{"formula": "LiSbSe2", "sg": "R-3m", "xc": "r2SCAN meta-GGA", "volume [Å³ per atom]": 23.1}
{"formula": "Ru4Al3Sn", "sg": "Pmmm", "case": "at the lattice parameters of Ru4Al3Ge", "xc": "LDA+SOC", "density of states within about 0.2 eV of the Fermi level [states/eV per atom]": 0.676}
{"formula": "MgPt4PdSb", "sg": "P4/mmm", "xc": "MS-B86bl", "density of states within about 0.2 eV of the Fermi level [states/eV per atom]": 0.381}
{"formula": "CaSrF2", "sg": "C2/m", "xc": "PET-MAD-S 1.6 (machine-learned potential)", "volume [Å³ per atom]": 21.8}
{"formula": "CdZn2Se3", "sg": "P3m1", "case": "under an applied pressure of 1.5 GPa", "xc": "r²SCANh", "volume [Å³ per atom]": 24.0}
{"formula": "Na2InGaTe4", "sg": "I-42m", "xc": "GGA-PBEsol", "formation energy [eV per atom]": -0.49}
{"formula": "VMn2", "sg": "I4/mmm", "xc": "BEEF-vdW", "remark": "without LO-TO splitting", "highest zone-center phonon [cm⁻¹]": 333}
{"formula": "CdNbIr2", "sg": "P4/mmm", "xc": "HSE06 hybrid DFT", "elastic constant C13 [GPa]": 156.9, "elastic constant C33 [GPa]": 271.6, "elastic constant C44 [GPa]": 85.96, "Poisson's ratio (Hill average)": 0.327, "longitudinal speed of sound in a polycrystal [km/s]": 4.308, "transverse speed of sound in a polycrystal [km/s]": 2.187}